First-principles data

elpasolite Cs2KInF6 by HSE06 => theoretical bandgap 7.82 eV
Y6CN2S3 in C2/m, no. 12 by HSE06 => theoretical bandgap 0.00 eV
Tl4Pm3BiS8 in R-3m, no. 166 by HSE06 (remark: 4f levels left out) => theoretical bandgap 1.64 eV
NbIr in Pmma, no. 51 by r2SCAN => theoretical bandgap 0.00 eV; vs experiment: NbIr (phase not stated): band gap 0 eV (a metal, no gap)
La2InSbO7 in Imma, no. 74 by GW (G0W0 from r2SCAN) => theoretical bandgap 4.32 eV
C16H17NO3S2 in P-1, no. 2 by HSE06 => theoretical bandgap 3.13 eV
CePuH2Cl4 in P-6m2, no. 187 by HSE06 => theoretical bandgap 3.36 eV
La2CoRu2 in Immm, no. 71 by r2SCAN => theoretical bandgap 0.00 eV